formula	space group	case	functional	remark	result
chalcopyrite MgSiAs2	I-42d	Sn substituting for As, 12.5% Sn	PBEsol	doubtful: the moment doesn't fit the electron count, so bands are partly filled on this k-mesh	net μ_spin per cell 0.831 μB; maximum local spin moment 0.151 μB
Mg4Sn3Ge3O16	P3m1	neutral Vac_Mg center (site 1 of 4), supercell size: 26 atoms	PBEsol+SOC	-	net μ_spin per cell 2 μB; maximum local spin moment 0.372 μB; maximum magnitude of the site-projected orbital moment 0.001 μB
calcium manganese nickel oxide Ca3MnNiO6	R-3c	neutral Vac_Ni center, supercell size: 44 atoms	PBEsol	not the ground state	net μ_spin per cell 16 μB; maximum local spin moment 2.320 μB
gallium aluminum nitride Ga2AlN3	P-4m2	neutral Vac_N center (site 2 of 3), supercell size: 48 atoms	PBEsol	doubtful: the moment doesn't fit the electron count, so bands are partly filled on this k-mesh	net μ_spin per cell 0.554 μB; maximum local spin moment 0.045 μB